AlAgCu3Ti (Amm2) by EAM (force field) -> ω_max(Γ) of the simulation cell 266.2 1/cm, excess enthalpy over a mechanical mixture of Cmmm TiCu4Al and Cmmm TiAg4Al 30.95 meV atom⁻¹
Ga2In2Te3S (Fmm2) by GGA-PBEsol -> ω_max(Γ) of the simulation cell 333.9 1/cm
In4Te3S (Fmm2) by PET-MAD-S 1.6 (machine-learned potential) -> ω_max(Γ) of the simulation cell 287.9 1/cm
In2AlRh (Pnma) by PET-OMat-S (machine-learned potential) -> ω_max(Γ) of the simulation cell 274.5 1/cm, excess enthalpy over a mechanical mixture of Pnma RhIn3 and Pnma RhAl3 108.9 meV atom⁻¹
Ru2Ni3Si5 (Cmmm) by MACE-MPA-0 (machine-learned potential) -> ω_max(Γ) of the simulation cell 332.5 1/cm
CuKCsBrCl6 (I-4m2) by GGA-PBEsol -> ω_max(Γ) of the simulation cell 370.2 1/cm
Cu6Co3TiZr2 (Fmmm) by EAM (force field) (remark: doubtful: it relaxed to a cell whose proportions differ from the given one's by over 8%) -> ω_max(Γ) of the simulation cell 305.8 1/cm, excess enthalpy over a mechanical mixture of I4/mmm ZrCoCu2 and I4/mmm TiCoCu2 -6.023 meV atom⁻¹
Bi3SbSeTe5 (Imm2) by SevenNet-0 (machine-learned potential) -> ω_max(Γ) of the simulation cell 123.9 1/cm
CdSn5TeSe5 (Cm) by PET-MAD-S 1.6 (machine-learned potential) -> ω_max(Γ) of the simulation cell 160.7 1/cm
Pb6Te3SeS2 (Pmmm) by DFT-LDA -> ω_max(Γ) of the simulation cell 202.4 1/cm
ZrHf3P3O (Imma) by MACE-MPA-0 (machine-learned potential) -> ω_max(Γ) of the simulation cell 348.2 1/cm
Mg2Co4As3P (Amm2) by MACE-MPA-0 (machine-learned potential) -> ω_max(Γ) of the simulation cell 350.1 1/cm, excess enthalpy over a mechanical mixture of I4/mmm MgCo2P2 and I4/mmm MgCo2As2 2.940 meV atom⁻¹
In3AlSb2As2 (Amm2) by GGA-PBEsol -> ω_max(Γ) of the simulation cell 308.3 1/cm, excess enthalpy over a mechanical mixture of Amm2 In3AlSb4 and Amm2 In3AlAs4 23.96 meV atom⁻¹
K3P (potassium phosphide) (P63/mmc) by r²SCAN -> ω_max(Γ) of the simulation cell 179.1 1/cm
In4SbAs3Sn4S4 (R3m) by SevenNet-l3i5 (machine-learned potential) -> ω_max(Γ) of the simulation cell 229.9 1/cm, excess enthalpy over a mechanical mixture of R3m InSbSnS and R3m InAsSnS 0.055 meV atom⁻¹
Bi2Ca2Te3SeBr2 (Cm) by PET-OMat-S+D3(BJ) (machine-learned potential) -> ω_max(Γ) of the simulation cell 209.7 1/cm, excess enthalpy over a mechanical mixture of C2/m CaBiSe2Br and C2/m CaBiTe2Br 2.311 meV atom⁻¹
AgAlSeS (I212121) by PET-OMat-S (machine-learned potential) -> ω_max(Γ) of the simulation cell 406.6 1/cm
Hg2ZnSe2Te (P1) by MACE-MPA-0 (machine-learned potential) -> ω_max(Γ) of the simulation cell 186.4 1/cm, excess enthalpy over a mechanical mixture of P31m Hg3Se2Te and P31m Zn3Se2Te 8.652 meV atom⁻¹
Cd2Cu2Cs2Se3S (Cm) by PET-OMAD-S (machine-learned potential) -> ω_max(Γ) of the simulation cell 370.7 1/cm
GaIn2La6Ge (F222) by PET-MAD-S 1.6 (machine-learned potential) -> ω_max(Γ) of the simulation cell 158.4 1/cm
K2ICl (P4/mmm) by GGA-PBEsol -> ω_max(Γ) of the simulation cell 149.1 1/cm, excess enthalpy over a mechanical mixture of Fm-3m KCl and Fm-3m KI 51.17 meV atom⁻¹
Nb4Pb2Sr3O15 (P3m1) by MACE-MPA-0 (machine-learned potential) -> ω_max(Γ) of the simulation cell 817.3 1/cm
Co4CaSrN4 (I422) by PET-OMat-S (machine-learned potential) -> ω_max(Γ) of the simulation cell 937.9 1/cm
Li2RbCs3Sb2 (Pm) by GGA-PBEsol -> ω_max(Γ) of the simulation cell 432.3 1/cm, median energy of optical excitations 2.715 eV, excess enthalpy over a mechanical mixture of Cmcm Cs2LiSb and Cmcm Rb2LiSb 2.316 meV atom⁻¹
Sn2CuZnO6 (R3) by SevenNet-l3i5 (machine-learned potential) -> ω_max(Γ) of the simulation cell 555.9 1/cm
MoAl2Cu3 (C2) by PET-OMat-S (machine-learned potential) -> ω_max(Γ) of the simulation cell 374.9 1/cm
GaAl3La4O12 (P-1) by MACE-MPA-0 (machine-learned potential) -> ω_max(Γ) of the simulation cell 702.2 1/cm
Pb4RbCs3Br12 (Im-3m) by PET-OMAD-S (machine-learned potential) -> ω_max(Γ) of the simulation cell 163.8 1/cm
zinc-blende copper(I) chloride by SevenNet-0 (machine-learned potential) -> ω_max(Γ) of the simulation cell 249.3 1/cm
Au3CuCo3Sc2 (Cm) by MACE-MPA-0 (machine-learned potential) -> ω_max(Γ) of the simulation cell 222.2 1/cm
Ti5Cu3 (Im-3m) by HSE -> ω_max(Γ) of the simulation cell 224.7 1/cm
HgAlBSnO6 (R3) by SevenNet-l3i5 (machine-learned potential) -> ω_max(Γ) of the simulation cell 1081 1/cm